Simulation summary

Crystal & Symmetry & Method & G [GPa] & E [GPa] & Negative ratio of transverse to axial strain & Crystal density [g/cc] & Bulk modulus of elasticity [GPa] & Universal anisotropy factor A$_{U}$ \\
\hline
ordered Ba$_{0.25}$Sr$_{0.75}$Te & Pm$\bar{3}$m & r2SCAN+rVV10 & 21.8 & 54.2 & 0.24 & 4.88 & 35.4 & 1.2 \\